Computed values

Calculations on Fe substituting for Sn (next to 3 S and 3 Se) in a sheet of Sn3S2Se4 (1 in 9) with PBE yield a net spin moment of the cell of 2 μB and a largest spin moment on one atom of 1.854 μB.
With PBEsol, we obtain for Si substituting for Sb (site 3 of 4) in a sheet of Sb6SSe4Te4 (5.56% Si) a net spin moment of the cell of 0.989 μB and a largest spin moment on one atom of 0.138 μB.
With MS2, we obtain for nitrogen at the oxygen position (site 1 of 3) in Mg₄CoO₅ (R-3m, no. 166) (x_N = 20%) a net spin moment of the cell of 0.000 μB and a largest spin moment on one atom of 0.000 μB.
Calculations on boron at the silicon position (site 2 of 3) in wollastonite (monocalcium silicate) (P-1, no. 2) (1 in every 6 substituted) with r²SCAN+rVV10 yield a net spin moment of the cell of 1 μB and a largest spin moment on one atom of 0.471 μB.
With r2SCAN, we obtain for a neutral vacancy on the thorium sublattice in Th₂CeO₆ (Immm, no. 71) (36-atom simulation cell) a net spin moment of the cell of 4 μB and a largest spin moment on one atom of 0.438 μB.
With r2SCAN, we obtain for zinc at the indium position in InAl₃Ga₂N₆ (Cm, no. 8) (1 in every 4 substituted) a net spin moment of the cell of 1 μB and a largest spin moment on one atom of 0.243 μB.
With PBE, we obtain for nitrogen at the oxygen position (site 3 of 3) in ordered Hf₀.₄Zr₀.₆O₂ (I4/mmm, no. 139) (x_N = 10%) (remark: doubtful: the moment doesn't fit the electron count, so bands are partly filled on this k-mesh) a net spin moment of the cell of 0.714 μB and a largest spin moment on one atom of 0.307 μB.
Calculations on aluminum at the germanium position (site 1 of 2) in HfZrGe₂O₈ (I-4m2, no. 119) (1 in every 6 substituted) with PBEsol (remark: doubtful) yield a net spin moment of the cell of 0.934 μB.